First-principles data

| crystal | symmetry | theory | result |
|---|---|---|---|
| BiSe2 | C2/m | r2SCAN+rVV10 | hole effective mass along [010] 0.18 m_e; effective mass of holes in the a direction 0.23 m_e; mh* (⊥ ab plane) 2.3 m_e |
| RbBiCrCl6 | C2 | r2SCAN+U+rVV10 | hole mass mh at 18 degrees from [10−1] 5.1 m_e; hole mass mh at 18 degrees from [101] 36 m_e |
| β-tellurium monoiodide | C2/m | r2SCAN+rVV10 | hole effective mass at 12° from the normal to the bc plane 0.93 m_e; mh* (12° from c) 1.3 m_e; hole effective mass along [010] 2.1 m_e |
| phase Egg (AlSiO₃(OH)) | - | r²SCAN | effective hole mass along a direction 13° from the a axis 1.5 m_e; hole effective mass along [010] 2.7 m_e; mh* (13° from c*) 6.7 m_e |